NbNi<sub>4</sub>Ga (#12) (under biaxial strain of +1% in the (010) plane) was studied in SevenNet-0 (machine-learned potential), where its volume per atom equals 12.5 Å³/atom.